triclinic C11H13N2O2PS [P-1, no. 2] was studied in HSE06, where its theoretical direct gap Eg^dir equals 4.04 eV and its theoretical Eg (with SOC) equals 4.03 eV. tetragonal LiCm5S8 [I-4, no. 82] was studied in HSE06, where its theoretical direct gap Eg^dir equals 2.44 eV and its theoretical Eg (with SOC) equals 2.32 eV. Within HSE06, Ba2CeF8 [C2/m] is found to have a theoretical direct gap Eg^dir of 4.05 eV and a theoretical Eg (with SOC) of 3.95 eV. Within HSE06, rhombohedral potassium sodium indium fluoride KNa2InF6 [R3, no. 146] is found to have a theoretical direct gap Eg^dir of 7.51 eV and a theoretical Eg (with SOC) of 7.46 eV. Within HSE06, SrCaGeS4 [P21/m] is found to have a theoretical direct gap Eg^dir of 3.60 eV and a theoretical Eg (with SOC) of 3.39 eV. tetragonal Nd4Si2O7Se3 [I41/amd, no. 141] was studied in HSE06 (remark: 4f levels left out), where its theoretical direct gap Eg^dir equals 3.26 eV. orthorhombic TcOF3 [P212121, no. 19] was studied in HSE06, where its theoretical direct gap Eg^dir equals 1.53 eV. Within HSE06, monoclinic Sr6SbP3 [P21/m, no. 11] is found to have a theoretical direct gap Eg^dir of 1.30 eV, a theoretical Eg (with SOC) of 1.27 eV and a theoretical SOC-corrected minimum direct gap of 1.27 eV. Within HSE06, monoclinic C10H4Br4N2 [Cc, no. 9] is found to have a theoretical direct gap Eg^dir of 4.25 eV and a theoretical Eg (with SOC) of 4.16 eV. Within HSE06, tetragonal barium strontium copper nitride BaSr4Cu2N4 [P4/ncc, no. 130] is found to have a theoretical direct gap Eg^dir of 0.78 eV, a theoretical Eg (with SOC) of 0.69 eV and a theoretical SOC-corrected minimum direct gap of 0.75 eV. Within HSE06, Y6RuBr10 [P-1] is found to have a theoretical direct gap Eg^dir of 0.69 eV. monoclinic MgCd(AsO4)F [C2/c, no. 15] was studied in r2SCAN, where its theoretical direct gap Eg^dir equals 3.32 eV.